Computed values

bare Si(100), with buckled dimers (p(2×2)), N atom (in C6H18N3Sn; bonded to 2 C and Sn) of reacted Sn(NMe2)4 (split into C6H18N3Sn (on Si) and C2H6N (on Si)), coverage 0.85 per nm²; HSE06 ΔSCF on r²SCAN+rVV10 geometries (remark: its lab check passed, but had no case like this; other products may be lower); core-level N 1s binding energy (from the vacuum level of the adsorbate-free surface, calibrated to one measured line): 403.10 eV
Ru(0001) with one hcp-bound O atom per four top-layer Ru atoms (2×2 periodicity), N atom (bonded to 2 H and C, and to Ru of the surface; donating an H bond to O) of intact adsorbed BuNH2, surface coverage 0.99 nm⁻²; r²SCAN ΔSCF on r²SCAN+rVV10 geometries (remark: its lab check passed, but had no case like this); core-level N 1s binding energy (from the Fermi level, calibrated to one measured line): 399.59 eV
bare GaN(10-10) surface, N atom (in C6H18HfN3; bonded to 2 C and Hf) of the adsorbed product of the step Hf(NMe2)4 → Hf(NMe2)3* + NMe2*, surface coverage 1.01 nm⁻²; r²SCAN ΔSCF on r²SCAN+rVV10 geometries (remark: its lab check passed, but had no case like this; the product may have lower forms); core-level N 1s binding energy (from the vacuum level of the adsorbate-free surface, calibrated to one measured line): 403.31 eV; core-level N 1s binding-energy shift (relative to the substrate's own line): 1.52 eV; initial-state part of the N 1s shift (relative to the substrate's own line): 0.54 eV; final-state (screening) part of the N 1s shift (relative to the substrate's own line): 0.98 eV
bare CoSi2(111), ending in a Si-Co-Si trilayer, N atom (bonded to 3 C, and to Si of the surface) of intact adsorbed NMe3, coverage 0.91 per nm²; RPBE ΔSCF on r²SCAN+rVV10 geometries (remark: its lab check passed, but had no case like this); core-level N 1s binding energy (from the Fermi level, calibrated to one measured line): 400.64 eV
nitrided SiO2 on (001) silicon, N atom (bonded to 3 Si at 1.73 to 1.76 Å; 3.7 Å from the defect's centre; 0.3 Å into the amorphous SiO2 from the interface) at a regular Si-Si bond with added 2 F (charge 0; 1.3 Å into the Si from the interface) in a stack; r²SCAN ΔSCF on HSE06 geometries (remark: atoms' shifts narrowly missed their lab check; one small model of the interface); core-level N 1s binding energy (from the valence band maximum of Si, calibrated to one measured line): 397.51 eV
α-cristobalite SiO2(101) with 4.9 single silanols per nm², N atom (in C10H23MoN3; bonded to 2 C and Mo) of the adsorbed product of the step O-Mo(NtBu)2(NMe2)* + O → O-Mo(NtBu)2(NMeCH2)* + OH (earlier: Mo(NtBu)2(NMe2)2 binds at O-H and loses NMe2 as HNMe2), coverage 0.61 per nm²; r²SCAN ΔSCF on r²SCAN+rVV10 geometries (remark: its lab check passed, but had no case like this; the product may have lower forms); core-level N 1s binding energy (from the vacuum level of the adsorbate-free surface, calibrated to one measured line): 405.00 eV
(2×2)-O_fcc/Ir(111) at θ_O = 0.25, N atom (bonded to 3 Ir of the surface) of adsorbed atomic N, surface coverage 0.98 nm⁻²; r²SCAN ΔSCF on r²SCAN+rVV10 geometries; core-level N 1s binding energy (from the Fermi level, calibrated to one measured line): 397.12 eV
amorphous Al2O3 with 7.2 OH per nm², N atom (in C12H31N4W; bonded to 2 C and W; accepting an H bond from O) of reacted W(NtBu)2(NMe2)2 (turned into C12H31N4W (with H from the slab, on O)), coverage 0.45 per nm²; r²SCAN ΔSCF on r²SCAN+rVV10 geometries (remark: its lab check passed, but had no case like this; one small patch, and a learned potential made the glass; the surface is metastable, as it has a lower form; other products may be lower); core-level N 1s binding energy (from the vacuum level of the adsorbate-free surface, calibrated to one measured line): 403.46 eV
MIM structure with a monoclinic HfO2(010) dielectric, TiN(001) electrodes and 3.7 × 10¹⁴ cm⁻² of excess O, added N atom (bonded to 2 Ti at 1.87 to 1.94 Å and 1 Hf at 1.99 Å; 1.7 Å into the monoclinic HfO2(010) from the electrode's outer plane) at interstitial N (1.7 Å into the monoclinic HfO2(010) from the electrode's outer plane) in a stack; LAK ΔSCF on r²SCAN geometries (remark: atoms' shifts narrowly missed their lab check; one small model of the interface; includes a wider rearrangement of the stack); core-level N 1s binding energy (from the Fermi level, calibrated to one measured line): 395.23 eV; core-level N 1s binding-energy shift (relative to the mean line inside the electrode without the defect): -1.87 eV
AlN(10-10) slab with each top Al terminated by a single NH2 and each top N by a single H, surface N atom (bonded to 2 H and Al, and to Mo of the adsorbate; 0.1 Å above the adsorbate-free surface's top heavy atom) beside the adsorbed product of the step N-H* + MoO2Cl2 → N-MoO2Cl* + HCl, surface coverage 1.08 nm⁻²; PBEsol ΔSCF on r²SCAN+rVV10 geometries (remark: its lab check passed, but had no case like this; the product may have lower forms); core-level N 1s binding energy (from the vacuum level of the adsorbate-free surface, calibrated to one measured line): 402.71 eV; core-level N 1s binding-energy shift (relative to the substrate's own line): 1.76 eV
pristine Al(111), N atom (bonded to 2 H, and to 2 Al of the surface) of intact adsorbed NH2, surface coverage 0.91 nm⁻²; PBEsol ΔSCF on r²SCAN+rVV10 geometries (remark: its lab check passed, but had no case like this); core-level N 1s binding energy (from the Fermi level, calibrated to one measured line): 398.80 eV
β-Si3N4(0001) surface with 6.0 NH2 and 6.0 NH groups per nm², surface N atom (bonded to 2 H and Si, and to Al of the adsorbate; donating an H bond to N; level with the adsorbate-free surface's top heavy atom; one of 2 alike) beside the adsorbed product of the step N-H* + AlMe2(OiPr) → N-AlMe(OiPr)* + CH4, surface coverage 0.67 nm⁻²; r²SCAN ΔSCF on r²SCAN+rVV10 geometries (remark: its lab check passed, but had no case like this; the product may have lower forms); core-level N 1s binding energy (from the vacuum level of the adsorbate-free surface, calibrated to one measured line): 402.75 eV; core-level N 1s binding-energy shift (relative to the substrate's own line): 2.33 eV; initial-state part of the N 1s shift (relative to the substrate's own line): 1.52 eV; final-state (screening) part of the N 1s shift (relative to the substrate's own line): 0.81 eV
TiN(001)/a-Ta2O5/TiN(001) stack with 5.2 extra O atoms per nm², N atom (bonded to 5 Ti at 2.11 to 2.16 Å; in the electrode's outer plane) in a stack; PBEsol ΔSCF on r²SCAN geometries (remark: atoms' shifts narrowly missed their lab check; one small model of the interface); core-level N 1s binding energy (from the Fermi level, calibrated to one measured line): 396.66 eV; core-level N 1s binding-energy shift (relative to the mean line inside the electrode): -0.81 eV; initial-state part of the N 1s shift (relative to the mean line inside the electrode): -0.69 eV; final-state (screening) part of the N 1s shift (relative to the mean line inside the electrode): -0.12 eV
monoclinic HfO2(001) slab confined between the (001) faces of two TaN electrodes, N atom (bonded to 6 Ta at 2.18 to 2.45 Å; 4.2 Å into the electrode from the electrode's outer plane) in a stack; PBEsol ΔSCF on r²SCAN geometries (remark: atoms' shifts narrowly missed their lab check; one small model of the interface; the stack has a lower, rebuilt form); core-level N 1s binding energy (from the Fermi level, calibrated to one measured line): 398.06 eV; core-level N 1s binding-energy shift (relative to the mean line inside the electrode): 0.05 eV; initial-state part of the N 1s shift (relative to the mean line inside the electrode): 0.05 eV; final-state (screening) part of the N 1s shift (relative to the mean line inside the electrode): 0.00 eV
amorphous SiO2 between TiN(001) electrodes with 1.7 more O per nm², mean line of the regular N atoms inside the electrode in a stack; PBEsol ΔSCF on r²SCAN geometries (remark: one small model of the interface); core-level N 1s binding energy (from the Fermi level, calibrated to one measured line): 397.44 eV
bare RuAl(110) surface, N atom (bonded to 2 C and Zr; N-C 1.43 Å, N-Zr 2.08 Å) of intact adsorbed Zr(NMe2)4, surface coverage 1.00 nm⁻²; r²SCAN ΔSCF on r²SCAN+rVV10 geometries (remark: its lab check passed, but had no case like this); core-level N 1s binding energy (from the Fermi level, calibrated to one measured line): 398.03 eV
nitrided SiO2/4H-SiC(11-20), N atom (bonded to 3 Si at 1.69 to 1.85 Å; 1.7 Å from the defect's centre; 0.8 Å into the 4H-SiC from the interface) at a Si dangling bond (backed by two C and one N) (charge +1; 0.9 Å into the 4H-SiC from the interface) in a stack; r²SCAN ΔSCF on HSE06 geometries (remark: atoms' shifts narrowly missed their lab check; one small model of the interface); core-level N 1s binding energy (from the valence band maximum of 4H-SiC, calibrated to one measured line): 397.50 eV
bare InP(110) surface, N atom (in C6H18HfN3; bonded to 2 C and Hf, and to In of the surface) of the adsorbed product of the step Hf(NMe2)4 → Hf(NMe2)3* + NMe2*, surface coverage 0.68 nm⁻²; PBEsol ΔSCF on r²SCAN+rVV10 geometries (remark: its lab check passed, but had no case like this; the product may have lower forms); core-level N 1s binding energy (from the vacuum level of the adsorbate-free surface, calibrated to one measured line): 403.72 eV
pristine Mo(110), N atom (bonded to H and 2 C, and to Mo of the surface) of intact adsorbed HNMe2, surface coverage 0.89 nm⁻²; r²SCAN ΔSCF on r²SCAN+rVV10 geometries (remark: its lab check passed, but had no case like this); core-level N 1s binding energy (from the Fermi level, calibrated to one measured line): 400.08 eV
gaseous nitrosyl fluoride (FNO), N atom (bonded to O and F), single molecule in vacuum; RPBE ΔSCF on r²SCAN+rVV10 geometries; core-level N 1s binding energy (from the vacuum level, calibrated to one measured line): 412.65 eV; core-level N 1s binding-energy shift (relative to N bonded to 3 H in gaseous NH3): 7.13 eV
pristine W(110), N atom (in C8H24N4Ta; bonded to 2 C and Ta) of reacted Ta(NMe2)5 (split into C8H24N4Ta (on W) and C2H6N (on W)), surface coverage 0.88 nm⁻²; r²SCAN ΔSCF on r²SCAN+rVV10 geometries (remark: its lab check passed, but had no case like this; other products may be lower; the hole is probably overscreened in this small cell; a charge-transfer final state, so the main line may lie higher); core-level N 1s binding energy (from the Fermi level, calibrated to one measured line): 398.04 eV
amorphous Si2N2O with 1.7 NH2, 3.4 OH and 3.4 NH per nm², surface N atom (bonded to H and 2 Si; 1.9 Å below the surface's top heavy atom; one of 3 alike); HSE06 ΔSCF on r²SCAN+rVV10 geometries (remark: its lab check passed, but had no case like this; one small patch, and a learned potential made the glass; the surface is metastable, as it has a lower form); core-level N 1s binding energy (from the vacuum level, calibrated to one measured line): 402.57 eV; core-level N 1s binding-energy shift (relative to the substrate's own line): 0.31 eV
bare TiN(100) surface, surface N atom (bonded to 5 Ti, and to Mo of the adsorbate; 0.1 Å below the adsorbate-free surface's top heavy atom) beside the adsorbed product of the step MoO2Cl* → MoO2* + Cl* (earlier: MoO2Cl2 dissociates at its bond to Cl), surface coverage 0.86 nm⁻²; PBEsol ΔSCF on r²SCAN+rVV10 geometries (remark: its lab check passed, but had no case like this; the product may have lower forms); core-level N 1s binding energy (from the Fermi level, calibrated to one measured line): 397.92 eV; core-level N 1s binding-energy shift (relative to the substrate's own line): 0.48 eV
gaseous tetrakis(dimethylamino)germane (Ge(NMe2)4), N atom (bonded to 2 C and Ge; one of 4 alike), isolated molecule; r²SCAN ΔSCF on r²SCAN+rVV10 geometries; core-level N 1s binding energy (from the vacuum level, calibrated to one measured line): 403.62 eV; core-level N 1s binding-energy shift (relative to N bonded to 3 H in gaseous NH3): -1.90 eV; initial-state part of the N 1s shift (relative to N bonded to 3 H in gaseous NH3): 0.13 eV; final-state (screening) part of the N 1s shift (relative to N bonded to 3 H in gaseous NH3): -2.03 eV
hydroxylated (-111) surface of monoclinic HfO2 with 2.3 terminal and 2.3 bridging OH groups per nm², N atom (in C7H11HfN; bonded to 2 C and Hf, and to Hf of the surface) of the adsorbed product of the step O-H* + O-Hf(C5H5)(NMe2)2* → (O)2Hf(C5H5)(NMe2)* + HNMe2 (earlier: HfCp(NMe2)3 binds at O-H and loses NMe2 as HNMe2), surface coverage 0.76 nm⁻²; r²SCAN ΔSCF on r²SCAN+rVV10 geometries (remark: its lab check passed, but had no case like this; the product may have lower forms); core-level N 1s binding energy (from the vacuum level of the adsorbate-free surface, calibrated to one measured line): 403.08 eV
ZnO(10-10) (wurtzite, clean surface), N atom (in C6H18HfN3; bonded to 2 C and Hf) of the adsorbed product of the step Hf(NMe2)4 → Hf(NMe2)3* + NMe2*, surface coverage 0.75 nm⁻²; PBEsol ΔSCF on r²SCAN+rVV10 geometries (remark: its lab check passed, but had no case like this; the product may have lower forms); core-level N 1s binding energy (from the vacuum level of the adsorbate-free surface, calibrated to one measured line): 403.07 eV
bare NiAl(110) surface, N atom (bonded to 2 C and Sn) of intact adsorbed Sn(NMe2)4, surface coverage 1.08 nm⁻²; r²SCAN ΔSCF on r²SCAN+rVV10 geometries (remark: its lab check passed, but had no case like this; partly dissociated, with a bond stretched by over 18%; the hole is probably overscreened in this small cell; a charge-transfer final state, so the main line may lie higher); core-level N 1s binding energy (from the Fermi level, calibrated to one measured line): 398.10 eV